First-principles data

According to PBE0@PBE, HfS2 (space group Fd-3m) (-1% biaxial strain in the (111) plane) has a calculated smallest direct gap of 2.143 eV.